Computed values

PBEsol gives Sn2HfRuO6 in C2/m a mean distance from the Sn site to its 12 nearest neighbours of 2.833 Å.